Simulation summary

At the r²SCAN with HSE06 band edges level, the largely disordered Ru$_{3}$Ba/a-HfO$_{2}$ interface, with 4.5 O/nm² at the interface (remark: a learned potential made the glass; doubtful) shows a hole barrier of 4.36 eV.